DFT results

Compound  Case  Method  Remark  Work function [eV]
CuSnO2  isolated sheet, under an in-plane biaxial strain of +1.6%  RPBE  doubtful  5.10